formula; space group; functional; electrons per atom (filled shells, Rb 4p); band centre from the valence band top (filled shells, Rb 4p) [eV]; electrons per atom (filled shells, Sc 3d); electrons per atom (filled shells, Cl 3p); band centre from the valence band top (filled shells, Cl 3p) [eV]
ScCaRbCl6; P-31c, No. 163; r2SCAN+rVV10; 6.0; -7.97; 1.5; 5.6; -0.96